Calculated properties

1. AuAl (P21/m): r²SCAN average atomic basin volume of gold from Bader analysis 26.9 Å^3, average atomic basin volume of aluminum from Bader analysis 7.3 Å^3
2. ScZn$_{11}$Ga (C2/m, monoclinic): r²SCAN average atomic basin volume of scandium from Bader analysis 12.9 Å^3, average atomic basin volume of zinc from Bader analysis 14.9 Å^3, average atomic basin volume of gallium from Bader analysis 16.2 Å^3
3. Rb$_2$K$_3$InBr$_6$ (C2/m, monoclinic): r2SCAN+rVV10 average atomic basin volume of rubidium from Bader analysis 29.0 Å^3, average atomic basin volume of potassium from Bader analysis 22.1 Å^3, average atomic basin volume of indium from Bader analysis 33.4 Å^3, average atomic basin volume of bromine from Bader analysis 46.9 Å^3
4. Ni$_{21}$Ga$_2$B$_6$ (Fm$\bar{3}$m, cubic): r²SCAN average atomic basin volume of nickel from Bader analysis 10.1 Å^3, average atomic basin volume of gallium from Bader analysis 11.8 Å^3, average atomic basin volume of boron from Bader analysis 7.0 Å^3
5. CsPaH2F8 (P-3): r²SCAN average atomic basin volume of cesium from Bader analysis 35.6 Å^3, average atomic basin volume of protactinium from Bader analysis 15.7 Å^3, average atomic basin volume of hydrogen from Bader analysis 1.1 Å^3, average atomic basin volume of fluorine from Bader analysis 17.0 Å^3
6. Cu$_3$Ta$_8$S$_{24}$ (Pm, monoclinic): r²SCAN average atomic basin volume of copper from Bader analysis 12.6 Å^3, average atomic basin volume of tantalum from Bader analysis 12.1 Å^3, average atomic basin volume of sulfur from Bader analysis 24.2 Å^3
7. Pd$_3$Zn$_5$ (Fmmm, orthorhombic): r²SCAN average atomic basin volume of palladium from Bader analysis 17.0 Å^3, average atomic basin volume of zinc from Bader analysis 12.1 Å^3
8. InGaSe3 (Cmc21): r2SCAN+rVV10 average atomic basin volume of indium from Bader analysis 16.7 Å^3, average atomic basin volume of gallium from Bader analysis 14.8 Å^3, average atomic basin volume of selenium from Bader analysis 32.2 Å^3
9. Ni$_6$RhZn$_2$ (C2/m, monoclinic): r²SCAN average atomic basin volume of nickel from Bader analysis 11.1 Å^3, average atomic basin volume of rhodium from Bader analysis 15.1 Å^3, average atomic basin volume of zinc from Bader analysis 10.5 Å^3
10. Cs$_6$Dy$_{21}$S$_{34}$Cl (C2/m, monoclinic): r2SCAN+rVV10 average atomic basin volume of cesium from Bader analysis 39.6 Å^3, average atomic basin volume of dysprosium from Bader analysis 15.5 Å^3, average atomic basin volume of sulfur from Bader analysis 32.0 Å^3, average atomic basin volume of chlorine from Bader analysis 37.8 Å^3
11. AcB2O4I (P-1): r²SCAN average atomic basin volume of actinium from Bader analysis 22.1 Å^3, average atomic basin volume of boron from Bader analysis 1.5 Å^3, average atomic basin volume of oxygen from Bader analysis 15.0 Å^3, average atomic basin volume of iodine from Bader analysis 44.2 Å^3
12. SiO2 (Imma): r²SCAN average atomic basin volume of silicon from Bader analysis 2.7 Å^3, average atomic basin volume of oxygen from Bader analysis 18.4 Å^3
13. TlPa$_2$S$_5$ (I4/mcm, tetragonal): r2SCAN+rVV10 average atomic basin volume of thallium from Bader analysis 27.8 Å^3, average atomic basin volume of protactinium from Bader analysis 18.3 Å^3, average atomic basin volume of sulfur from Bader analysis 25.5 Å^3
14. NaLiPtF$_6$ (P$\bar{3}$1c, trigonal): r²SCAN average atomic basin volume of sodium from Bader analysis 7.6 Å^3, average atomic basin volume of lithium from Bader analysis 3.5 Å^3, average atomic basin volume of platinum from Bader analysis 12.3 Å^3, average atomic basin volume of fluorine from Bader analysis 14.3 Å^3
15. C$_{22}$H$_{34}$CoN$_2$O$_{20}$Zn (P$\bar{1}$, triclinic): r2SCAN+U+rVV10 average atomic basin volume of nitrogen from Bader analysis 10.3 Å^3, average atomic basin volume of hydrogen from Bader analysis 3.5 Å^3, average atomic basin volume of zinc from Bader analysis 8.7 Å^3, average atomic basin volume of cobalt from Bader analysis 10.6 Å^3, average atomic basin volume of carbon from Bader analysis 8.1 Å^3, average atomic basin volume of oxygen from Bader analysis 16.9 Å^3
16. KC$_6$OF$_5$·2H$_2$O (C2/c, monoclinic): r2SCAN+rVV10 average atomic basin volume of potassium from Bader analysis 19.7 Å^3, average atomic basin volume of hydrogen from Bader analysis 1.8 Å^3, average atomic basin volume of carbon from Bader analysis 7.7 Å^3, average atomic basin volume of oxygen from Bader analysis 18.0 Å^3, average atomic basin volume of fluorine from Bader analysis 15.7 Å^3